First-principles data

- YB3O6 (Ibam), under biaxial strain of -1.2% in the (100) plane: HSE06@PBE calculated electronic band gap 7.08 eV
- MnS (Cmc21), under uniaxial strain of +1% in the [001] direction, other dimensions fixed: PBEsol ⟨d_NN⟩ 2.322 Å, shortest Mn–neighbor distance in the first coordination shell 2.322 Å, distance from Mn to its farthest first-shell neighbor 2.339 Å
- ordered InCl0.75Br0.25 (P4/mmm), under 4.5 GPa: optB88-vdW atomic volume 25.3 Å^3/atom
- Fe5Pt3Ni2 (P4/mmm), under biaxial strain of -1.5% in the (100) plane: PBEsol DOS within ~0.2 eV of E_F 0.765 states/eV per atom, spin polarization ratio near the Fermi energy -47.18 %, maximum spin magnetic moment on a single atom 2.748 μB, mean biaxial stress (tension positive) -7.086 GPa
- GeBi2Sb2Te7 (P-3m1), under biaxial strain of +1.5% in the (0001) plane: rev-vdW-DF2 atomic volume 32.8 Å^3/atom
- PbBiSbTe4 (I-4m2), at 4 GPa: r2SCAN ΔV/V_0 -8.153 %
- TiN (P-6m2): PBEsol DOS within ~0.2 eV of E_F 0.689 states/eV per atom, Fermi velocity averaged over the Fermi surface 2.709 10⁵ m/s, spin polarization ratio near the Fermi energy 31.68 %, maximum spin magnetic moment on a single atom 0.423 μB
- Ti3VO6 (R3): LDA magnetization M 0.11 μB/atom
- cubic As2O3: GLLB-SC calculated electronic band gap 6.55 eV; vs observed: band gap = 4.0 eV (senarmontite type)
- RuNiGe2 (Pmc21): vdW-DF-cx (remark: doubtful: it includes the strain energy of another functional's geometry) ΔE_f -0.24 eV/atom
- ordered BeSe0.75S0.25 (P-43m), -3% equibiaxial strain in (111), other strain components zero: LDA (remark: doubtful) minimum optical phonon frequency ω_min at the Γ point (imaginary modes negative) 136.7 1/cm
- InSbSe3 (R3m), at 8 GPa: TPSS DOS within ~0.2 eV of E_F 0.352 states/eV per atom